Simulation summary

According to HSE12s, a (110) slab of Fe$_4$PtNi (No. 47) (d$_{slab}$ = 8.3 Å) (remark: doubtful: it includes the strain energy of another functional's geometry) has a γ$_{surf}$ of 1.53 J/m^2.

At the vdW-DF3-opt1 level, a (0001) slab of Ni3Ti-type ZrPd$_3$ (d$_{slab}$ = 20.7 Å) (remark: doubtful: it includes the strain energy of another functional's geometry) shows a γ$_{surf}$ of 1.99 J/m^2.

According to HISS, the (100) surface of BaMgGa3 (I-4m2) (11.3 Å film) (remark: doubtful: it includes the strain energy of another functional's geometry) has a γ$_{surf}$ of 0.82 J/m^2.

According to MACE-MPA-0 (machine-learned potential), a (100) slab of In$_2$GaP$_2$As (No. 119) (d$_{slab}$ = 6.1 Å) has a γ$_{surf}$ of 0.56 J/m^2.

According to HSE06, a (100) slab of W$_5$Mo$_7$ (No. 12) (d$_{slab}$ = 6.7 Å) (remark: doubtful: it includes the strain energy of another functional's geometry) has a γ$_{surf}$ of 3.59 J/m^2.

At the PET-OMat-S (machine-learned potential) level, a (001) slab of TiIn (No. 51) (d$_{slab}$ = 10.2 Å) shows a γ$_{surf}$ of 0.94 J/m^2.

According to GGA-PBEsol, a (0001) slab of Rh$_2$NiAl$_4$ (No. 166) (d$_{slab}$ = 13.3 Å) has a γ$_{surf}$ of 1.64 J/m^2.

At the vdW-DF2 level, a (10$\bar{1}$0) slab of IrAlF$_6$ (No. 148) (d$_{slab}$ = 7.1 Å) (remark: doubtful: it includes the strain energy of another functional's geometry) shows a γ$_{surf}$ of 1.21 J/m^2.

At the EAM (force field) level, a (100) slab of WPt$_4$Cu$_3$ (No. 139) (d$_{slab}$ = 5.8 Å) shows a γ$_{surf}$ of 2.35 J/m^2.

At the PET-MAD-S 1.6+D3(BJ) (machine-learned potential) level, a (010) slab of K$_2$Cd$_3$SnP$_4$ (No. 8) (d$_{slab}$ = 6.4 Å) shows a γ$_{surf}$ of 0.70 J/m^2.

According to GGA-PBEsol, the (110) surface of Mg2SeTe (I-42d) (4.4 Å film) has a γ$_{surf}$ of 0.36 J/m^2.

According to r²SCAN, a (110) slab of AuGaTe$_3$ (No. 2) (d$_{slab}$ = 13.3 Å) (remark: doubtful: it includes the strain energy of another functional's geometry) has a γ$_{surf}$ of 0.40 J/m^2.